Calculated properties

Compound; Method; Interlayer binding energy per unit area [meV Å⁻²]; Separation between the two sheets [Å]; Interfacial dipole shift [eV]
ZrNCl on SnSe2; r2SCAN+rVV10; 12.0; 3.47; -0.0540
PtSeTe on WS2; r2SCAN+rVV10; 15.8; 3.63; -0.0796
In2Se3-oct/InSe vdW heterojunction; r2SCAN+rVV10; 12.0; 3.52; 0.123
HfSSe/PtSeS vdW heterojunction; r2SCAN+rVV10; 14.6; 3.34; -0.0481
SnS on SnSb2Te4; r2SCAN+rVV10; 18.7; 3.36; -0.0123
Mo0.75W0.25Se2/PtSeS vdW heterojunction; r2SCAN+rVV10; 16.2; 3.40; -0.142
HfSe2/MoTeS vdW heterojunction; r2SCAN+rVV10; 15.6; 3.38; -0.0353
SnO/MoTeSe vdW heterojunction; r2SCAN+rVV10; 13.8; 3.69; -0.155
WSeS/HfS2 vdW heterojunction; r2SCAN+rVV10; 15.6; 3.32; -0.0212
GaS/PtSeTe vdW heterojunction; r2SCAN+rVV10; 12.9; 3.74; -0.0347
ZrSe3/Bi2Te2S vdW heterojunction; r2SCAN+rVV10; 15.0; 3.59; -0.0265
CdCl2 on WSTe; r2SCAN+rVV10; 12.6; 3.66; -0.0330